Relaxed structures from a DFT study of interstitial Co in HfZrO4 (P21)

They can include metastable forms and reference structures, such as a clean host or a free molecule. Learned potentials proposed many of the starting structures, and made any amorphous part.

A periodic cell (CoHf16O64Zr16, charge +4, net moment 1 μB), relaxed in DD-RSH-CAM with forces of up to 0.10 eV/Å left:
97
Lattice="-0.0046 0 10.5321 10.0993 0 5.2652 -0.0023 10.1551 5.266" pbc="T T T"
Zr 1.168 2.529 2.532
Zr 3.862 0.014 2.708
O 2.75 3.28 3.499
O 0.166 1.267 3.798
O 5.164 1.269 3.761
O 0.218 6.321 3.815
O 0.091 3.794 4.11
O 2.785 0.715 4.405
O 2.759 5.94 4.683
Hf 3.773 2.371 5.175
Hf 1.109 5.055 5.487
O 7.357 3.296 6.048
O 2.237 3.366 6.044
O 2.233 8.448 6.036
O 4.942 1.172 6.388
O 9.943 1.265 6.457
O 4.868 6.322 6.452
O 2.273 0.801 7.021
O 5.042 3.765 6.997
O 7.308 0.674 7.072
O 7.3 5.891 7.176
O 2.149 5.813 7.265
Zr 6.386 2.371 7.691
Zr 1.175 2.509 7.697
Zr 1.177 7.6 7.717
Zr 6.226 7.609 7.728
Zr 3.841 5.012 8.029
Zr 8.928 5.084 8.077
O 2.81 3.178 8.604
O 2.837 8.378 8.606
O 7.891 8.406 8.631
O 7.737 3.438 8.741
O 5.133 1.355 9.03
O 5.182 6.353 9.033
O 0.161 1.237 9.066
O 0.152 6.336 9.12
O 0.108 3.784 9.34
O 0.15 8.873 9.307
O 5.224 8.915 9.257
O 2.769 0.555 9.632
O 7.832 0.849 9.675
O 7.944 5.896 9.78
O 4.718 4.045 9.894
O 2.787 5.817 9.901
Hf 3.682 2.172 10.319
Hf 8.94 7.63 10.334
Hf 3.892 7.721 10.289
Hf 8.879 2.525 10.392
Hf 0.951 5.085 10.648
Hf 6.283 10.079 10.616
Hf 6.403 5.079 10.683
Hf 1.165 10.11 10.67
O 2.381 3.534 11.162
Co 3.642 4.868 11.172
O 7.265 8.329 11.245
O 7.209 3.324 11.288
O 2.231 8.375 11.26
O 4.781 6.238 11.546
O 9.93 1.244 11.669
O 4.939 1.275 11.667
O 9.894 6.351 11.738
O 4.903 8.789 11.892
O 9.934 8.883 11.916
O 9.888 3.791 11.981
O 2.352 1.02 12.172
O 4.797 3.923 12.299
O 7.289 0.821 12.371
O 2.397 5.65 12.374
O 7.198 5.84 12.43
Zr 6.222 2.515 13.025
Zr 1.207 7.638 13.018
Zr 6.277 7.628 13.034
Zr 3.876 10.084 13.205
Zr 8.868 5.067 13.341
Zr 8.952 10.126 13.301
Zr 3.844 5.028 13.805
O 2.913 8.281 13.844
O 7.82 3.33 13.925
O 7.895 8.374 13.897
O 5.257 6.372 14.432
O 0.208 8.857 14.548
O 5.246 8.942 14.551
O 5.098 3.779 14.909
O 7.876 0.772 14.995
O 7.903 5.838 15.094
Hf 8.898 2.471 15.592
Hf 8.901 7.617 15.643
Hf 3.9 7.686 15.665
Hf 1.114 10.108 15.938
Hf 6.278 10.152 15.933
Hf 6.288 5.05 16.076
O 7.288 8.44 16.525
O 9.953 6.368 17.032
O 4.891 8.894 17.181
O 9.965 8.874 17.213
O 10.007 3.807 17.25
Zr 8.901 10.135 18.531

A periodic cell (CoHf16O64Zr16, charge +2, net moment 3 μB), relaxed in DD-RSH-CAM with forces of up to 0.11 eV/Å left:
97
Lattice="-0.0046 0 10.5321 10.0993 0 5.2652 -0.0023 10.1551 5.266" pbc="T T T"
O 0.078 1.385 0.896
O 2.222 0.714 1.94
Zr 1.193 2.521 2.519
O 2.868 3.302 3.349
O 0.089 1.245 3.691
O 5.216 1.278 3.833
O 0.152 6.363 3.861
O 0.172 3.805 4.086
O 2.819 0.81 4.526
O 7.852 0.781 4.513
O 2.821 5.878 4.527
Hf 3.899 2.542 5.084
Hf 1.146 5.135 5.412
O 2.229 3.367 5.92
O 7.223 3.35 6.005
O 2.243 8.255 6.102
O 4.904 1.277 6.456
O 4.85 6.343 6.488
O 4.85 3.807 6.716
O 2.224 0.771 7.11
O 7.33 0.848 7.109
O 2.144 5.779 7.21
O 7.237 5.854 7.18
Zr 1.166 2.537 7.441
Zr 6.223 2.558 7.728
Zr 1.177 7.567 7.831
Zr 6.218 7.606 7.781
Zr 3.843 0.024 8.064
Zr 3.817 5.066 8.076
Zr 8.911 5.083 8.062
Zr 3.86 10.148 8.091
O 7.882 3.326 8.609
O 2.772 3.23 8.673
O 2.809 8.403 8.702
O 7.865 8.395 8.667
O 0.085 1.359 8.858
O 5.183 1.29 9.102
O 5.174 6.347 9.115
O 0.134 6.326 9.156
O 5.233 3.84 9.329
O 0.164 3.804 9.43
O 0.124 8.849 9.388
O 5.201 8.884 9.384
O 7.833 0.77 9.779
O 2.799 5.869 9.808
O 7.874 5.873 9.81
O 2.754 0.862 9.872
Co 1.382 2.329 10.027
Hf 8.864 2.541 10.306
Hf 4.044 2.577 10.405
Hf 3.854 7.603 10.391
Hf 8.872 7.614 10.389
Hf 1.209 10.09 10.648
Hf 6.241 5.104 10.711
Hf 6.215 10.149 10.703
Hf 1.145 5.172 10.761
O 7.239 3.316 11.245
O 2.315 3.391 11.305
O 2.213 8.376 11.32
O 7.267 8.43 11.328
O 9.982 1.281 11.536
O 4.906 1.274 11.73
O 4.878 6.359 11.744
O 9.906 6.385 11.758
O 9.881 3.84 11.92
O 4.907 3.821 11.966
O 4.862 8.905 12.011
O 9.969 8.912 12.033
O 7.274 0.797 12.414
O 7.248 5.859 12.444
O 2.19 5.892 12.46
Zr 6.242 2.543 13.006
Zr 6.2 7.619 13.025
Zr 1.171 7.652 13.054
Zr 3.839 5.075 13.336
Zr 8.888 5.091 13.338
Zr 8.831 10.087 13.356
O 7.884 3.331 13.892
O 7.852 8.376 13.95
O 2.765 8.501 14.019
O 5.187 6.361 14.383
O 5.218 3.829 14.61
O 5.196 8.902 14.622
O 0.12 8.9 14.656
O 7.855 5.856 15.08
Hf 8.767 2.518 15.611
Hf 3.898 7.59 15.649
Hf 8.87 7.602 15.683
Hf 6.201 5.098 15.985
Hf 1.267 9.904 16.039
Hf 6.229 10.129 15.99
O 7.251 8.404 16.577
O 9.899 6.387 17.04
O 9.977 3.838 17.284
O 4.874 8.882 17.261
O 9.941 8.905 17.271
Zr 8.885 10.146 18.567

A periodic cell (CoHf16O64Zr16, charge +1, net moment 2 μB), relaxed in DD-RSH-CAM with forces of up to 0.16 eV/Å left:
97
Lattice="-0.0046 0 10.5321 10.0993 0 5.2652 -0.0023 10.1551 5.266" pbc="T T T"
O 2.224 0.805 1.853
Zr 1.182 2.543 2.47
Zr 3.861 0.019 2.771
O 2.832 3.274 3.4
O 0.165 1.266 3.812
O 5.201 1.272 3.822
O 0.179 6.337 3.826
O 0.151 3.803 4.073
O 2.835 0.741 4.522
O 7.885 0.766 4.519
O 2.816 5.865 4.595
Hf 3.839 2.485 5.149
Hf 1.149 5.07 5.448
O 2.203 3.314 5.998
O 7.273 3.287 6.018
O 2.206 8.385 5.998
O 4.889 1.243 6.443
O 9.92 1.266 6.456
O 4.862 6.334 6.458
O 4.915 3.788 6.803
O 2.204 0.757 7.138
O 7.254 0.755 7.157
O 2.169 5.822 7.177
O 7.242 5.835 7.196
Zr 1.172 2.522 7.724
Zr 6.26 2.503 7.744
Zr 1.194 7.604 7.742
Zr 6.224 7.612 7.746
Zr 3.841 5.064 8.04
Zr 8.911 5.082 8.07
O 2.823 3.254 8.6
O 2.849 8.41 8.607
O 7.905 8.364 8.622
O 7.847 3.336 8.671
O 0.154 1.257 9.09
O 5.183 1.26 9.059
O 0.123 6.344 9.097
O 5.167 6.357 9.061
O 0.137 3.797 9.334
O 0.162 8.877 9.337
O 5.237 8.902 9.313
O 5.079 3.847 9.523
O 2.807 0.665 9.748
O 2.7 5.954 9.728
O 7.875 0.777 9.78
O 7.909 5.863 9.805
Hf 3.8 2.353 10.307
Hf 3.883 7.667 10.321
Hf 8.924 2.522 10.365
Hf 8.927 7.622 10.361
Hf 6.33 5.048 10.726
Hf 1.039 5.087 10.663
Hf 1.176 10.131 10.689
Hf 6.245 10.144 10.684
Co 3.624 4.846 11.066
O 2.205 3.302 11.209
O 7.291 3.299 11.287
O 2.226 8.388 11.263
O 7.276 8.394 11.261
O 4.89 1.265 11.701
O 9.922 1.254 11.703
O 4.919 6.369 11.654
O 9.915 6.351 11.723
O 4.891 8.875 11.934
O 9.925 3.804 11.966
O 9.942 8.883 11.965
O 4.971 3.853 12.159
O 7.249 0.74 12.426
O 2.229 5.772 12.408
O 7.256 5.849 12.452
Zr 6.251 2.512 13.039
Zr 1.21 7.591 12.994
Zr 6.234 7.615 12.996
Zr 8.895 5.071 13.326
Zr 3.851 10.108 13.272
Zr 8.913 10.145 13.317
Zr 3.869 5.045 13.543
O 7.875 3.307 13.919
O 2.876 8.316 13.871
O 7.89 8.371 13.893
O 5.244 6.353 14.406
O 0.175 8.875 14.599
O 5.222 8.892 14.589
O 5.174 3.795 14.751
O 7.892 5.828 15.096
Hf 8.898 2.512 15.629
Hf 8.893 7.617 15.625
Hf 3.877 7.636 15.652
Hf 6.248 5.067 16.013
Hf 1.14 10.126 15.967
Hf 6.243 10.135 15.956
O 7.25 8.382 16.524
O 9.903 6.354 16.999
O 9.922 3.811 17.23
O 4.874 8.883 17.216
O 9.948 8.872 17.228
Zr 8.914 10.133 18.574

A periodic cell (CoHf16O64Zr16, charge -3), relaxed in DD-RSH-CAM:
97
Lattice="-0.0046 0 10.5321 10.0993 0 5.2652 -0.0023 10.1551 5.266" pbc="T T T"
O 2.198 0.673 1.928
Zr 1.224 2.704 2.525
O 3.102 2.963 3.286
O 5.264 1.193 3.846
O 0.159 1.301 3.843
O 0.138 6.419 3.829
O 2.826 5.839 4.516
O 2.865 0.704 4.577
O 7.884 0.703 4.55
Hf 3.911 2.479 5.082
Hf 1.142 0.074 5.409
Hf 1.153 4.986 5.45
O 2.193 3.24 5.931
O 7.184 3.241 5.936
O 2.203 8.355 5.979
O 4.852 6.321 6.429
O 4.87 1.201 6.453
O 9.931 1.25 6.464
O 4.856 3.777 6.654
O 2.184 5.807 7.143
O 7.237 5.806 7.136
O 7.243 0.721 7.17
O 2.162 0.769 7.199
Zr 6.234 2.515 7.699
Zr 1.172 7.588 7.72
Zr 1.168 2.545 7.766
Zr 6.226 7.555 7.751
Zr 8.943 0.021 8.028
Zr 3.84 5.045 8.028
Zr 9.021 5.045 8.024
Zr 3.83 10.105 8.107
O 2.883 3.221 8.579
O 7.841 3.24 8.612
O 2.834 8.282 8.632
O 7.875 8.376 8.606
O 5.173 6.292 9.049
O 5.209 1.249 9.089
O 0.154 1.291 9.109
O 0.112 6.404 9.057
O 0.189 3.834 9.339
O 5.223 3.78 9.294
O 0.161 8.93 9.318
O 10.083 3.752 9.425
O 5.171 8.806 9.404
O 2.8 5.714 9.713
O 2.842 0.749 9.814
O 7.881 0.694 9.802
O 7.875 5.867 9.763
Hf 3.886 2.506 10.342
Hf 8.931 7.605 10.337
Hf 8.838 2.467 10.379
Hf 3.717 7.441 10.442
Hf 6.269 5.043 10.632
Hf 1.193 0.004 10.738
Hf 6.208 10.063 10.693
Hf 1.181 5.025 10.907
O 2.199 3.234 11.237
O 7.276 8.344 11.248
O 2.194 8.573 11.213
O 7.233 3.271 11.257
O 5.03 6.323 11.631
O 4.875 1.23 11.718
O 9.904 6.334 11.709
O 9.896 1.297 11.755
O 4.883 3.743 11.871
O 9.929 3.794 12
O 2.559 6.317 12.033
O 4.893 8.832 12.038
O 9.932 8.87 11.955
O 7.242 0.742 12.427
O 7.275 5.769 12.426
Zr 1.208 7.71 12.902
Zr 6.208 2.513 13.003
Zr 6.246 7.545 12.992
Zr 8.9 0.004 13.347
Zr 3.875 4.948 13.264
Zr 8.94 5.073 13.338
Zr 3.845 10.139 13.314
Co 1.599 5.423 13.628
O 7.912 3.243 13.862
O 2.825 8.416 13.911
O 7.894 8.365 13.854
O 5.208 6.348 14.363
O 5.285 3.776 14.569
O 0.143 8.939 14.604
O 5.192 8.881 14.636
O 7.871 5.835 15.05
Hf 8.906 2.523 15.61
Hf 3.857 7.594 15.608
Hf 8.904 7.64 15.589
Hf 6.232 5.067 15.953
Hf 6.207 10.105 15.976
O 7.217 8.342 16.501
O 9.886 6.415 16.936
O 9.731 3.726 17.091
O 9.863 8.938 17.177
O 4.877 8.852 17.269

A periodic cell (CoHf16O64Zr16, charge -3), relaxed in DD-RSH-CAM with forces of up to 0.12 eV/Å left:
97
Lattice="-0.0046 0 10.5321 10.0993 0 5.2652 -0.0023 10.1551 5.266" pbc="T T T"
O 2.198 0.68 1.927
Zr 1.197 2.7 2.516
O 3.082 3.021 3.289
O 5.256 1.197 3.843
O 0.152 1.288 3.846
O 0.139 6.438 3.818
O 7.877 0.702 4.549
O 2.858 0.722 4.568
Hf 3.905 2.493 5.067
Hf 1.14 0.077 5.403
Hf 1.162 4.967 5.471
O 2.19 3.227 5.946
O 7.175 3.232 5.936
O 2.205 8.366 5.982
O 4.858 1.207 6.45
O 4.871 6.327 6.441
O 9.919 1.247 6.468
O 4.85 3.783 6.646
O 2.215 5.839 7.144
O 7.244 5.805 7.139
O 7.23 0.711 7.175
O 2.152 0.753 7.203
Zr 6.221 2.515 7.696
Zr 1.177 7.59 7.718
Zr 1.163 2.54 7.763
Zr 6.23 7.559 7.753
Zr 8.936 0.014 8.033
Zr 9.002 5.03 8.034
Zr 3.85 5.055 8.026
Zr 3.829 10.108 8.101
O 2.878 3.232 8.575
O 7.824 3.236 8.612
O 2.834 8.294 8.64
O 7.88 8.377 8.609
O 5.205 1.248 9.088
O 0.148 1.291 9.114
O 5.182 6.299 9.06
O 0.132 6.392 9.069
O 0.19 3.828 9.323
O 5.218 3.785 9.291
O 0.164 8.918 9.321
O 10.05 3.74 9.422
O 5.166 8.809 9.412
O 2.812 5.729 9.727
O 7.874 0.683 9.803
O 2.837 0.752 9.809
O 7.881 5.863 9.768
Hf 3.879 2.506 10.337
Hf 8.942 7.601 10.341
Hf 8.832 2.462 10.388
Hf 3.724 7.458 10.447
Hf 6.269 5.042 10.632
Hf 1.193 0.01 10.743
Hf 6.203 10.068 10.697
Hf 1.179 5.011 10.855
O 2.183 3.221 11.209
O 7.275 8.344 11.249
O 2.188 8.569 11.211
O 7.223 3.269 11.255
O 5.026 6.323 11.643
O 4.87 1.229 11.716
O 9.899 6.336 11.722
O 9.894 1.283 11.757
O 4.885 3.741 11.86
O 9.899 3.77 11.992
O 4.889 8.835 12.036
O 9.933 8.873 11.954
O 2.542 6.32 12.082
O 7.238 0.74 12.426
O 7.273 5.769 12.43
Zr 1.189 7.751 12.913
Zr 6.211 2.509 12.995
Zr 6.257 7.559 12.99
Zr 8.894 0.009 13.35
Zr 3.972 4.979 13.264
Zr 8.947 5.071 13.327
Zr 3.844 10.141 13.317
Co 1.598 5.365 13.545
O 7.912 3.236 13.859
O 2.818 8.421 13.913
O 7.906 8.35 13.858
O 5.254 6.358 14.383
O 5.299 3.777 14.564
O 0.147 8.945 14.6
O 5.189 8.881 14.633
O 2.867 5.846 15.046
O 7.9 5.814 15.062
Hf 8.898 2.521 15.604
Hf 3.849 7.581 15.613
Hf 8.913 7.625 15.599
Hf 6.242 5.069 15.958
Hf 6.201 10.098 15.975
O 7.221 8.334 16.5
O 9.917 6.408 16.953
O 9.711 3.723 17.079
O 9.859 8.933 17.177
O 4.886 8.855 17.277

A periodic cell (CoHf16O64Zr16, charge +4, atomic moments summing to 1 μB), relaxed in r2SCAN with forces of up to 0.19 eV/Å left:
97
Lattice="-0.0046 0 10.5321 10.0993 0 5.2652 -0.0023 10.1551 5.266" pbc="T T T"
O 2.209 0.613 1.94
Zr 1.202 2.488 2.508
O 2.935 3.237 3.264
O 0.054 1.209 3.617
O 5.278 1.269 3.857
O 0.163 6.359 3.894
O 0.21 3.784 4.062
O 2.817 0.809 4.523
Hf 3.939 2.538 5.053
Hf 6.261 0.011 5.414
Hf 1.136 5.154 5.397
O 2.265 3.377 5.839
O 7.198 3.338 5.981
O 2.244 8.155 6.115
O 4.918 1.266 6.436
O 4.808 6.335 6.519
O 4.813 3.796 6.687
O 2.237 0.733 7.077
O 7.354 0.853 7.089
O 2.086 5.691 7.228
O 7.21 5.824 7.188
Zr 1.183 2.552 7.334
Zr 6.22 2.565 7.714
Zr 6.226 7.615 7.782
Zr 1.17 7.55 7.857
Zr 3.889 0.02 8.006
Zr 3.832 5.112 8.057
Zr 8.92 5.08 8.066
Zr 3.892 10.146 8.101
O 7.892 3.309 8.602
O 2.738 3.087 8.709
O 2.837 8.362 8.713
O 7.89 8.394 8.661
O 0.268 1.345 8.802
O 5.178 1.28 9.123
O 5.194 6.35 9.147
O 0.148 6.259 9.191
O 5.23 3.846 9.286
O 0.136 8.796 9.405
O 5.24 8.88 9.377
O 0.303 3.704 9.454
O 7.819 0.74 9.797
O 2.816 5.83 9.825
O 7.87 5.881 9.827
O 2.695 0.957 9.932
Co 1.44 2.29 9.904
Hf 8.864 2.53 10.27
Hf 4.104 2.582 10.408
Hf 3.876 7.601 10.383
Hf 8.87 7.625 10.386
Hf 1.227 10.045 10.636
Hf 6.231 5.107 10.689
Hf 1.143 5.174 10.764
O 0.293 1.478 11.209
O 2.264 3.287 11.186
O 7.223 3.288 11.208
O 2.229 8.334 11.335
O 7.291 8.445 11.342
O 9.985 1.253 11.488
O 4.894 1.265 11.74
O 4.859 6.355 11.759
O 9.873 6.405 11.773
O 4.883 3.826 11.918
O 9.853 3.842 11.857
O 4.854 8.901 11.96
O 9.982 8.964 12.007
O 7.257 0.752 12.433
O 7.199 5.804 12.448
O 2.166 5.807 12.465
Zr 6.266 2.557 12.994
Zr 6.181 7.614 13.016
Zr 1.183 7.643 13.069
Zr 3.864 5.083 13.347
Zr 8.865 5.106 13.298
Zr 8.767 10.001 13.386
O 7.986 3.266 13.872
O 7.885 8.249 13.959
O 2.739 8.584 14.106
O 5.221 6.36 14.434
O 5.266 3.825 14.585
O 0.121 8.889 14.644
O 5.225 8.899 14.589
O 7.951 0.777 15.081
O 7.885 5.771 15.112
O 2.82 5.889 15.055
Hf 8.774 2.561 15.637
Hf 3.925 7.591 15.645
Hf 8.87 7.558 15.707
Hf 6.192 5.106 15.997
Hf 1.316 9.805 16.016
Hf 6.221 10.117 16
O 7.243 8.375 16.555
O 9.894 6.37 17.064
O 9.933 3.805 17.244
O 4.853 8.872 17.222
O 9.945 8.883 17.261
Zr 8.912 10.149 18.564

A periodic cell (CoHf16O64Zr16, charge +2, atomic moments summing to 1 μB), relaxed in r2SCAN with forces of up to 0.25 eV/Å left:
97
Lattice="-0.0046 0 10.5321 10.0993 0 5.2652 -0.0023 10.1551 5.266" pbc="T T T"
O 2.153 0.672 1.959
Zr 1.189 2.517 2.513
Zr 3.868 0.002 2.808
O 2.916 3.252 3.304
O 0.162 1.245 3.816
O 5.249 1.276 3.857
O 0.175 6.347 3.862
O 0.204 3.798 4.061
O 7.896 0.754 4.549
O 2.841 5.86 4.54
O 2.848 0.764 4.554
Hf 3.921 2.542 5.061
Hf 6.218 0 5.427
Hf 1.153 5.124 5.395
O 2.231 3.326 5.882
O 7.232 3.313 5.972
O 2.212 8.3 6.021
O 9.944 1.258 6.397
O 4.866 1.28 6.456
O 4.83 6.352 6.484
O 4.848 3.811 6.665
O 2.177 0.711 7.13
O 7.228 0.744 7.156
O 2.132 5.741 7.189
O 7.202 5.796 7.188
Zr 1.188 2.537 7.46
Zr 6.225 2.555 7.719
Zr 1.182 7.571 7.785
Zr 6.22 7.621 7.753
Zr 3.864 0.028 8.041
Zr 8.918 5.078 8.049
Zr 3.849 5.088 8.06
O 2.872 3.185 8.625
O 7.945 3.245 8.582
O 2.876 8.332 8.635
O 7.923 8.345 8.616
O 0.204 1.288 9.033
O 5.21 1.28 9.133
O 5.216 6.351 9.139
O 0.164 6.296 9.152
O 5.286 3.838 9.304
O 0.176 8.846 9.345
O 5.234 8.889 9.344
O 0.276 3.738 9.427
O 7.876 0.742 9.804
O 2.833 5.83 9.818
O 7.897 5.826 9.82
O 2.748 0.886 9.915
Co 1.476 2.332 9.898
Hf 8.892 2.539 10.322
Hf 4.067 2.579 10.396
Hf 3.872 7.616 10.367
Hf 8.895 7.602 10.369
Hf 6.235 5.111 10.702
Hf 1.16 5.159 10.746
Hf 1.185 10.105 10.653
O 2.309 3.339 11.236
O 7.241 3.287 11.222
O 7.242 8.374 11.248
O 2.195 8.335 11.252
O 9.922 1.257 11.636
O 4.89 1.272 11.741
O 4.858 6.363 11.744
O 9.894 6.352 11.737
O 4.903 3.829 11.931
O 9.883 3.825 11.883
O 4.849 8.91 11.951
O 9.922 8.855 11.977
O 7.239 0.724 12.442
O 2.165 5.819 12.46
O 7.22 5.81 12.451
Zr 6.261 2.549 13.005
Zr 1.179 7.646 13.029
Zr 6.215 7.646 13.01
Zr 3.87 5.097 13.334
Zr 8.885 5.085 13.313
Zr 8.889 10.142 13.324
O 7.976 3.255 13.877
O 7.918 8.331 13.891
O 2.84 8.436 13.942
O 5.226 6.369 14.407
O 5.266 3.826 14.585
O 0.155 8.876 14.626
O 5.227 8.911 14.595
O 7.885 5.813 15.093
Hf 3.891 7.619 15.632
Hf 8.895 7.607 15.638
Hf 8.834 2.517 15.656
Hf 6.2 5.107 15.978
Hf 1.167 10.001 16.047
Hf 6.24 10.136 15.977
O 7.241 8.361 16.512
O 9.884 6.368 17.019
O 9.963 3.807 17.225
O 4.861 8.888 17.205
O 9.922 8.889 17.218
Zr 8.915 10.149 18.577

A periodic cell (CoHf16O64Zr16, atomic moments summing to 1.1 μB), relaxed in r2SCAN with forces of up to 0.14 eV/Å left:
97
Lattice="-0.0046 0 10.5321 10.0993 0 5.2652 -0.0023 10.1551 5.266" pbc="T T T"
O 2.148 0.789 1.933
Zr 1.168 2.598 2.489
Zr 3.836 0.003 2.788
O 2.87 3.299 3.362
O 0.167 1.297 3.866
O 5.208 1.278 3.858
O 0.149 6.37 3.855
O 0.164 3.83 4.088
O 7.886 0.749 4.573
O 2.832 0.766 4.552
O 2.837 5.843 4.6
Co 1.558 7.46 4.702
Hf 3.857 2.553 5.098
Hf 1.146 0.036 5.407
Hf 6.208 0.013 5.444
Hf 1.112 5.063 5.515
O 2.193 3.276 5.989
O 7.231 3.288 5.979
O 2.364 8.556 6.057
O 4.837 1.286 6.467
O 9.875 1.306 6.487
O 4.858 6.356 6.5
O 4.854 3.818 6.682
O 2.139 0.708 7.183
O 7.189 0.718 7.198
O 2.121 5.764 7.23
O 7.199 5.786 7.203
Zr 1.177 2.545 7.744
Zr 1.168 7.601 7.669
Zr 6.209 2.551 7.75
Zr 6.261 7.63 7.764
Zr 3.844 0.019 8.068
Zr 8.912 0.021 8.061
Zr 3.858 5.09 8.086
Zr 8.896 5.087 8.077
O 2.873 3.267 8.624
O 7.922 3.254 8.617
O 2.886 8.32 8.606
O 7.959 8.339 8.623
O 0.158 1.294 9.143
O 5.212 1.286 9.137
O 0.18 6.363 9.143
O 5.223 6.362 9.143
O 0.161 3.816 9.342
O 5.225 3.824 9.345
O 0.19 8.913 9.304
O 5.244 8.901 9.336
O 7.899 0.749 9.834
O 2.82 0.781 9.814
O 2.845 5.824 9.844
O 7.861 5.831 9.84
Hf 3.876 7.63 10.348
Hf 3.856 2.556 10.373
Hf 8.907 2.552 10.377
Hf 8.932 7.607 10.393
Hf 6.235 0.027 10.717
Hf 1.151 0.098 10.73
Hf 1.153 5.078 10.678
Hf 6.197 5.089 10.72
O 2.167 3.28 11.23
O 7.221 3.28 11.239
O 2.206 8.408 11.193
O 7.244 8.373 11.245
O 4.838 1.276 11.73
O 9.89 1.283 11.737
O 4.822 6.369 11.747
O 9.722 6.283 11.832
O 4.829 3.822 11.949
O 4.853 8.903 11.934
O 9.926 8.918 11.921
O 9.895 3.788 11.967
O 2.135 5.788 12.434
O 7.206 0.725 12.464
O 7.129 5.761 12.49
Zr 1.16 7.623 12.835
Zr 6.195 2.558 13.006
Zr 6.227 7.636 12.984
Zr 8.91 0.019 13.336
Zr 3.846 5.118 13.347
Zr 8.874 5.088 13.367
O 7.9 3.235 13.893
O 2.905 8.318 13.88
O 7.942 8.325 13.86
O 5.238 6.372 14.425
O 5.222 3.831 14.609
O 0.211 8.927 14.603
O 5.283 8.924 14.587
O 7.879 5.826 15.113
Hf 8.894 2.554 15.635
Hf 8.918 7.641 15.602
Hf 4.029 7.653 15.662
Hf 6.214 5.079 15.987
O 7.242 8.355 16.498
O 9.875 6.354 16.97
O 9.871 8.916 17.147
O 9.893 3.834 17.212
O 4.924 8.905 17.225
